First-principles data

Mg12Zn3ReTe16 (space group I-43m) by r2SCAN+rVV10 -> formation energy per atom -0.75 eV/atom